Simulation summary

transition-state theory on ωB97M-V//r2SCAN+rVV10 run on amorphous SiO2 with 4.1 OH per nm², bis(cyclopentadienyl)dimethylhafnium adsorbed on a full inhibitor layer of acetic acid (bound by AcOH + OH* → C2H3O2* + H2O; 3.4 per nm²), 1.45 nm² cell (remark: not checked against measurements; one patch of a glass that a learned potential made; the slab has a lower form; with estimated vibrations) finished: Arrhenius activation energy of molecular desorption at 250 °C = 0.78 eV, log10 of the rate coefficient for molecular desorption in s⁻¹ at 150 °C = 8.4, log10 of the rate coefficient for molecular desorption in s⁻¹ at 250 °C = 10.2, log10 of the rate coefficient for molecular desorption in s⁻¹ at 350 °C = 11.4
r2SCAN+rVV10 run on solid CuCl2 [C2/m], etch reaction CuCl2(s) + DME(g) → CuCl2(DME)(g) (DME = 1,2-dimethoxyethane) finished: total reaction energy per atom removed = 0.83 eV